r2SCAN-D4/SMD//B3LYP-D4 with no outer waters gives the aqueous conversion of [MoO3(C2H5O2)]⁻ (tetrahedral, singlet, ligand bound by 1 alcohol O, protonated at alcohol O) to [MoO2(C2H4O2)(OH)]⁻ (trigonal bipyramidal, singlet, ligand bound by 2 alcohol O) (balanced by liquid water; ligand, in any protonation state: ethylene glycol) (remark: not checked against measurements) a standard Gibbs energy change at 25 °C of 2.0 kJ/mol.
r2SCAN meta-GGA predicts that O_{i} in ZnGaInO4 in P2/m, No. 10 (Ga and Zn ordered in rows, charge 0, C1 but nearly Cs symmetry, atom: the defect's O, with 1 O, 1 Ga and 1 In as neighbours) has a single-atom (Einstein) wavenumber (stiffest axis, with all other atoms held) of 718 cm-1, a single-atom (Einstein) wavenumber (middle axis, with all other atoms held) of 598 cm-1 and a single-atom (Einstein) wavenumber (softest axis, with all other atoms held) of 187 cm-1.
LDA on r2SCAN+rVV10 geometries predicts that a suspended 6-cation-layer-thick TiO2 membrane cut parallel to the (112) plane of anatase (I41/amd) (NH-for-O exchange at a coverage of 1 per 29 Å² on each surface) (remark: not checked against measurements) has a surface energy (mean of both faces, relative to the crystal and free NH3 and H2O at 0 K) of 1.64 J/m² and an energy change from the bare film (per O replaced by NH, taking up NH3 and giving off H2O, negative if favorable) of 1.006 eV.
transition-state theory on optB88-vdW//r2SCAN+rVV10 predicts that the reaction N-H* + MoO2(acac)2 → N-MoO2(acac)* + Hacac (MoO2(acac)2 = bis(acetylacetonato)dioxomolybdenum) at a full inhibitor layer of acetic acid (bound by AcOH + NH2* → C2H3O2* + NH3; 4.3 per nm²), less one molecule per cell, on non-crystalline Si3N4 with 4.3 surface NH2 and 4.3 surface NH per square nanometer (supercell area 1.16 nm², p_gas = 10 Pa) (remark: not checked against measurements; its edge-sharing tetrahedra may be unusually reactive; one patch of a glass that a learned potential made; the slab has a lower form; with estimated vibrations) has a log10 of the reverse rate constant in s⁻¹ (250 °C) of 1.9, a log10 of the rate constant of desorption of the gaseous product in s⁻¹ (250 °C) of 12.4 and a log10 of the reaction probability per collision (250 °C) of -9.8.
r2SCAN meta-GGA predicts that Si3Ge (P-4m2) with B on 6.25% of the Ge sites (7.5×10²⁰ cm⁻³) (ordered alloy, periodic array of neutral dopants, at the undoped r2SCAN lattice, no spin-orbit coupling) (remark: not checked against measurements) has a dopant scattering potential for holes (rms matrix element times cell volume, between states 0.57 Å⁻¹ apart and 0.32 eV from the band edge) of 37 eV Å³.
HSE06 hybrid DFT gives the C_{Si}-Sb_{Si} complex in Si (charge 0, spin 1/2, about C3v symmetry, nucleus: C with 3 Si at 1.94 Å and 1 Sb at 2.58 Å, part of the defect and with the most spin) a principal ¹³C hyperfine value (smallest in size) of 154 MHz, a principal ¹³C hyperfine value (middle in size) of 154 MHz, a principal ¹³C hyperfine value (largest in size) of 232 MHz and a core-polarization part of the isotropic ¹³C hyperfine coupling of -28.7 MHz.
LC-ωPBE-D3(BJ)/SMD//B3LYP-D4 gives the aqueous cleavage of the Si-Si bond of Si(OH)3-SiH2OH (a cluster model of silicon) by F⁻ (3 further explicit waters, etchant at 1 mol/L, associative path) (remark: this method missed its lab check; a lower path may exist) a Gibbs energy barrier at 25 °C (largest rise from the reactants or any minimum reached first) of 81.5 kJ/mol and a log10 of the Eyring rate per bond in s⁻¹ (25 °C, 1 mol/L of etchant) of -1.5.
PBEsol on HSE06 geometries gives the N_{O}-N_{O} complex in cubic In2O3 (spin-1/2 center with charge +1 and roughly C2 symmetry) a net spin on all the In atoms of 0.06 electrons, a net spin on all the N atoms of 0.81 electrons and a net spin on all the O atoms of 0.13 electrons.
rev-vdW-DF2//r2SCAN+rVV10 predicts that the removal of one surface atom as Al(g) on N-covered Al(110) at a coverage of 1.1 N atoms/nm², starting from the clean surface (0.90 nm² supercell) (remark: not checked against measurements; an upper bound) has a removal energy (at the easiest site found, with any ligands taken from the surface) of 3.23 eV.
RPBE//rev-vdW-DF2 predicts that the reaction Ru(chd)(CO)3* → Ru(CO)3* + chd* on Ru(0001) precovered with 7.5 O per nm² (1.59 nm² cell, chd: 1,3-cyclohexadiene) (remark: only an estimate, as no saddle converged) has an activation barrier from the adsorbed reactant of 1.57 eV and an energy of the transition state relative to the gas-phase reactant of 1.52 eV.
r2SCAN-D4//ωB97X-D3(BJ) gives the gas-phase dissociation GeH3(SMe) → GeH3 + SMe (remark: not checked against measurements) a bond dissociation energy at 0 K of 3.01 eV.
ωB97M-V with measured sublimation enthalpies and rev-vdW-DF2's formation energy of the solid predicts that the reaction TiCl4(g) + 7/2 [AlI3]2(g) + 13/2 H2(g) → Al3Ti(s) + 4 AlClI2(g) + 13 HI(g) (remark: this method missed its lab check) has a reaction enthalpy at 298 K of 13.81 eV.
DFT (PBEsol) predicts that a vacant Si site on the Si/Ti-terminated (001) facet of TiSi (structure type FeB) (lowest-energy termination, no surface reconstruction) (remark: the same calculation in r2SCAN missed its lab check on pure metals' adatoms; this ideal face wouldn't be stable in equilibrium) has a migration barrier (along [010]) of 2.29 eV, an activation energy of diffusion, formation plus migration (along [010], stoichiometric crystal at 300 °C) of 3.75 eV, a migration barrier (across [010]) of 2.71 eV and an activation energy of diffusion, formation plus migration (across [010], stoichiometric crystal at 300 °C) of 4.17 eV.
scalar-relativistic CCSD(T) gives an isolated pair of neutral V and Se atoms (lowest electronic state found, relative to the separate atoms) (remark: not checked against measurements) an interaction energy (0.4 Å apart) of 2614.0 eV, an interaction energy (0.45 Å apart) of 1817.9 eV, an interaction energy (0.5 Å apart) of 1302.0 eV, an interaction energy (0.6 Å apart) of 727.8 eV, an interaction energy (0.7 Å apart) of 442.7 eV and an interaction energy (0.8 Å apart) of 279.0 eV.
DFT (PBEsol) gives the band of the antisymmetric N-H stretch of weakly hydrogen-bonded NH2 bonded to Si (7 modes per cell) at the reacting site before the step N-H* + HfCl4 → N-HfCl3* + HCl on SiO2(101) (α-cristobalite, 4.9 NH2/nm²) (1.6 nm² surface cell) (remark: such values missed their lab check in r2SCAN+rVV10; one of several forms of this termination) a harmonic wavenumber (intensity-weighted mean) of 3501 cm-1.
HSE06 on r2SCAN geometries predicts that a Ga atom (bonded to 5 O; 3.90 Å from the defect) at an O vacancy (charge +2; the missing O was bonded to 3 In; nearest metals In at 2.3 Å, In at 2.4 Å, In at 2.5 Å, In at 2.8 Å and Ga at 3.7 Å) in amorphous InGaO_x (In/Ga = 3/1) (remark: such values missed their lab check; a learned potential made the glass; the sign means little, as η is near 1) has a quadrupole coupling C_Q of ⁷¹Ga of 28.4 MHz.